Calculated properties

formula & symmetry & case & method & remark & result & expt. \\
\hline
Zn$_{3}$Cd$_{2}$MgTe$_{6}$ & No. 8 & - & PBEsol & - & hole mass (harmonic mean over directions) 0.205 m_e & - \\
InScS$_{2}$ & No. 166 & - & PBEsol & - & bulk modulus 54 GPa & - \\
CrTl$_{2}$FCl$_{3}$ & No. 71 & - & r²SCAN & - & energy of formation -1.6 eV/atom & - \\
Nb$_{2}$Ca$_{3}$O$_{8}$ & No. 166 & - & HSE06 & - & mean electron mass 0.46 m_e & - \\
RuTeCl & No. 2 & P-1 atomic arrangement with 62% mixed pairs & N12 & doubtful: it includes the strain energy of another functional's geometry & energy relative to the C2/m order 21.03 meV/atom & - \\
SnZn$_{2}$Se$_{4}$ & No. 82 & - & LDA & - & theoretical smallest direct gap 0.654 eV & - \\
In$_{4}$Mn$_{8}$TiTa$_{3}$ & No. 221 & - & PET-OMat-S (machine-learned potential) & - & longitudinal speed of sound in a polycrystal 4.371 km/s; transverse speed of sound in a polycrystal 2.671 km/s; elastic Debye temperature 357.1 K & - \\
V$_{2}$MoTe$_{4}$ & No. 12 & - & PET-OMat-S (machine-learned potential) & without LO-TO splitting & top optical phonon 201 cm-1 & - \\
ZnCuO$_{2}$ & No. 156 & [1-100] axis strained uniaxially by -1% & r2SCAN+rVV10 & - & density of states within about 0.2 eV of the Fermi level 0.659 states/eV per atom; mean Fermi velocity 2.228 10⁵ m/s & - \\
AgCsBr$_{2}$ & No. 129 & - & PET-OMAD-S (machine-learned potential) & - & elastic constant C44 4.35 GPa; Poisson's ratio (Hill average) 0.390 & - \\
InHf$_{2}$P & No. 194 & biaxial ε$_{∥}$ = +1.5%, (0001) plane & AM05 & - & density of states within about 0.2 eV of the Fermi level 0.309 states/eV per atom & - \\
CdRh$_{6}$Ir & No. 123 & using the IrRh$_{6}$Zn cell parameters & PBEsol & doubtful: the average over energy may be far from the value at the Fermi level itself, and can even change the other way & density of states within about 0.2 eV of the Fermi level 0.998 states/eV per atom & - \\
Cr$_{2}$HfN & No. 71 & - & PET-OMat-S (machine-learned potential) & - & volume 13 Å³/atom & - \\
LuGa3 & Pm-3m & - & r²SCAN & - & density of states within about 0.4 eV of the Fermi level 0.360 states/eV per atom; highest zone-centre vibration of the computed cell 195.6 cm⁻¹ & - \\
CrH3 & Pm-3m & - & rSCAN & - & volume 5 Å³/atom & - \\
HgCu$_{2}$SiSeS$_{2}$Te & No. 8 & - & HSE06 & - & theoretical band gap 1.2 eV & - \\
C$_{6}$H$_{3}$F$_{5}$O$_{3}$Se & No. 2 & - & r2SCAN+D3(BJ) & - & lowest optical phonon at the zone centre (negative if imaginary) 17.62 cm⁻¹ & - \\
Co$_{2}$Cu$_{2}$Ni$_{3}$ & No. 12 & - & PBEsol & - & net moment 0.7 μB/atom & - \\
InSbSTe$_{2}$ & No. 8 & - & HSE06 & doubtful: it includes the strain energy of another functional's geometry & energy of formation 0.1 eV/atom & - \\
Co$_{2}$NbSi & No. 225 & - & rSCAN & - & density of states within about 0.2 eV of the Fermi level 0.353 states/eV per atom; mean Fermi velocity 4.363 10⁵ m/s; spin polarisation near the Fermi level 75.69 %; largest spin moment on one atom 1.373 μB & - \\
spinel magnesium orthogermanate & - & - & HSE06 & - & theoretical band gap 5.3 eV & Mg2GeO4 (spinel, Fd-3m): optical gap 5.1 eV (film, spectroscopic ellipsometry) \\
MnPt2PdCo2 & P4mm & - & rVV10 & without LO-TO splitting & top optical phonon 242 cm-1 & - \\
Ga$_{2}$V$_{3}$HfC$_{2}$ & No. 156 & - & GAM & - & density of states within about 0.2 eV of the Fermi level 0.549 states/eV per atom & - \\
EuCd & Pnma & - & r²SCAN & - & net moment 3.8 μB/atom & - \\